Formula; System; Theory; Remark; Segregation energy from an interstitial site in bulk Cu (negative if bound) (most stable site) [eV]
C at the Σ9 (221)[1-10] symmetric tilt grain boundary in fcc Cu; one solute atom per 0.77 nm²; DFT (PBEsol); the same calculation in r2SCAN missed its lab check; -0.75